Calculated properties

| formula | space group | method | result |
|---|---|---|---|
| C₁₈H₂₀CuN₆O₁₄ | P1̄, triclinic | r2SCAN+rVV10 shifted to the HSE06 gap | long-wavelength index of refraction 1.84; clamped-ion dielectric permittivity ε(∞) 3.38; index of refraction n for 589 nm light 1.93; optical birefringence (λ → ∞) 0.560; double refraction for 589 nm light 0.703; Abbe number 10 |
| FLa₆NSn₂ | Fm3̄m, cubic | r2SCAN+rVV10 | imaginary dielectric function ε_2 (interband only) at 0.5 eV 35; imaginary dielectric function ε_2 (interband only) at 0.75 eV 22; imaginary dielectric function ε_2 (interband only) at 1 eV 13; imaginary dielectric function ε_2 (interband only) at 1.25 eV 18; imaginary dielectric function ε_2 (interband only) at 1.5 eV 15; imaginary dielectric function ε_2 (interband only) at 2 eV 15 |
| As₄BaPd₈ | I4/m, tetragonal | DFT-r2SCAN | R at λ = 450 nm 40 %; R at λ = 550 nm 54 %; R at λ = 633 nm 59 %; R at λ = 650 nm 60 % |
| MgNiPt2 | P4/mmm | DFT-r2SCAN | magnetization M 0.3 μB per atom |
| BaCa₂Ga₂ | C2/m, monoclinic | DFT-r2SCAN | electron occupation of the 5p subshell per barium atom 6.0; centroid of the occupied Ba 5p PDOS (E_F = 0) -14.18 eV; electron occupation of the 4s subshell per gallium atom 1.4; centroid of the occupied Ga 4s PDOS (E_F = 0) -5.86 eV; electron occupation of the 4p subshell per gallium atom 3.0; centroid of the occupied Ga 4p PDOS (E_F = 0) -1.48 eV |
| Ag₆SrZn₂ | P4/mmm, tetragonal | DFT-r2SCAN | lightness (L*) 93; a* (CIELAB colour) -1; color parameter b* 3; C*_ab 3 |
| Am₆O₁₂W | R3̄, rhombohedral | DFT-HSE06 | theoretical E_gap 2.2 eV |
| VNi2Pt5 | Pbam | DFT-r2SCAN | magnitude of e²qQ/h at the Ni site 9.33 MHz; highest ν_NQR(Ni) 4.69 MHz |
| NiCu3Al4 | P4/mmm | DFT-r2SCAN | first-neighbor distance r(Ni–Al) 2.48 Å; first-neighbor distance r(Cu–Al) 2.54 Å |
| CuGa₂Ti₂ | P4/mbm, tetragonal | DFT-r2SCAN | ħω_p 2.44 eV; rms band velocity at the Fermi level 2.96 ×10⁵ m/s; ρ·λ 25.2 ×10⁻¹⁶ Ω m²; minimum unscreened plasma frequency 2.03 eV; ω_p,max 3.11 eV; product of bulk resistivity and mean free path (ρ_0λ) along the optimal axis 14.9 ×10⁻¹⁶ Ω m² |
| CrPtTa₆ | I4/mmm, tetragonal | DFT-r2SCAN | DOS at E_F with SOC 0.58 per eV per atom; SOC-corrected cohesive energy 6.87 eV atom⁻¹ |
| Au₆Mg₈Sc | R3̄, rhombohedral | DFT-r2SCAN | first-neighbor distance r(Mg–Au) 2.74 Å; first-neighbor distance r(Sc–Au) 2.80 Å |
| Ag₃LaSr₂ | Cmmm, orthorhombic | DFT-r2SCAN | imaginary dielectric function ε_2 (interband only) at 0.5 eV 59; imaginary dielectric function ε_2 (interband only) at 0.75 eV 36; imaginary dielectric function ε_2 (interband only) at 1 eV 17; imaginary dielectric function ε_2 (interband only) at 1.25 eV 9.7; imaginary dielectric function ε_2 (interband only) at 1.5 eV 7.7; imaginary dielectric function ε_2 (interband only) at 2 eV 8.2 |
| CrPd₂Si₃ | Pmc2₁, orthorhombic | DFT-r2SCAN | electron occupation of the 3d subshell per chromium atom 5.5; centroid of the occupied Cr 3d PDOS (E_F = 0) -2.33 eV; electron occupation of the 4d subshell per palladium atom 9.2; centroid of the occupied Pd 4d PDOS (E_F = 0) -4.40 eV; electron occupation of the 3p subshell per silicon atom 2.7; centroid of the occupied Si 3p PDOS (E_F = 0) -4.47 eV |
| Ta9O21(PO4) | I-4 | DFT-r2SCAN | r2SCAN band gap before spin-orbit correction 3.30 eV |
| C₂Cr₃ | Pnma, orthorhombic | DFT-r2SCAN | C11 343 GPa; C12 144 GPa; C13 145 GPa; C22 554 GPa; C23 120 GPa; C33 411 GPa |